Simulation summary

## InGaZnO4 in the amorphous state, In atom (bonded to 5 O and 1 H; to 5 O without the defect; 1.93 Å from the defect) at interstitial H (charge -1; as H on metal; nearest metals Zn at 1.6 Å, In at 1.9 Å, Zn at 2.6 Å, Ga at 3.0 Å and In at 3.3 Å)
DFT-r2SCAN results
remark: such values missed their lab check, which had only other elements; a learned potential made the glass; usually not the lowest form at this charge
C_Q (e²qQ/h) of ¹¹⁵In: -120 MHz
asymmetry parameter η of the electric field gradient tensor: 0.32